Q: What does transition-state theory on RPBE with r2SCAN+rVV10's prefactor give for a lone Sn adatom at a step of Mo(110) whose edge runs along a close-packed row (remark: the same calculation in r2SCAN+rVV10 missed its lab check on barriers)?
A: The rate per path of hopping on the terrace (25 °C) is 670000 s⁻¹, the rate per path of hopping on the terrace (100 °C) is 1.3e+07 s⁻¹, the rate per path of hopping on the terrace (250 °C) is 4e+08 s⁻¹ and the rate per path of hopping on the terrace (400 °C) is 2.7e+09 s⁻¹.

Q: What does DFT-r2SCAN give for an O vacancy with added H near the interface of SiO2 on the polar faces of 4H-SiC (2.6 Å into the amorphous SiO2 from interface 1, the Si face, (0001), of 4H-SiC against SiO2) (remark: one site in one model; the passivant doesn't stay bonded at the defect; not checked against measurements)?
A: The passivation reaction energy (negative if exothermic) exchanging atoms with H2 molecules (Fermi level at mid-gap of 4H-SiC) is -0.14 eV.

Q: What does optB88-vdW on rev-vdW-DF2 geometries give for an ordered monolayer of the thiol C11H22S (R-SH → RS* + ½ H2, R = undec-10-enyl) on clean Ni(111) (5.5 molecules per nm², 2 per cell) (remark: not checked against measurements; uncertain by about 0.2 μB)?
A: The change in the ferromagnetic slab's spin moment on coating is -0.3 μB per molecule.

Q: What does RPBE ΔSCF on r2SCAN+rVV10 geometries give for a P atom (bonded to 3 O and C) of intact adsorbed BuPO3H2 on bare Cu(111) (coverage 0.67 per nm²) (remark: not checked against measurements)?
A: The core-level P 2p3/2 binding-energy shift (relative to P bonded to 3 O and C in gaseous BuPO3H2, after adding the adsorbate-free surface's work function) is -0.67 eV.

Task: estimate the r2SCAN+rVV10 on rev-vdW-DF2 geometries result for an ordered monolayer of the amine C6H7N (R-NH2 → RNH2*, R = phenyl) on adsorbate-free AlN(10-10) (4.32 molecules per nm², 2 per cell) (remark: not checked against measurements; protons moved, so the layer isn't quite the equation's product).
Answer: reaction energy per molecule (from the uncoated surface and the gas, negative if favourable) -3.09 eV

Task: estimate the rev-vdW-DF2 result for MoBr4 adsorbed on Si-terminated Mo3Si(110) precovered with 7.4 Br per nm² (1.35 nm² cell) (remark: this method missed its lab check on clean surfaces; it may split as it lands; it binds differently on the clean surface).
Answer: change in adsorption energy from the clean surface (positive if weaker) 3.16 eV

Task: estimate the rev-vdW-DF2 result for Rh(acac)3 adsorbed on Rh(111) precovered with 3.2 C2H5 per nm² (1.57 nm² cell, acac: acetylacetonate) (remark: this method missed its lab check on clean surfaces).
Answer: adsorption energy (negative if bound) -1.65 eV and change in adsorption energy from the clean surface (positive if weaker) 0.79 eV

Q: What does PBEsol on HSE06 geometries give for a ruthenium substitutional on zinc (Ru(Zn)) in wurtzite zinc oxide in P6_3mc (charge 0, spin 2, about Cs symmetry, nucleus: Ru with 4 O at 2.08 to 2.21 Å, part of the defect and with the most spin) (remark: not checked against measurements)?
A: The quadrupole coupling eQVzz/h of ¹⁰¹Ru is -148 MHz.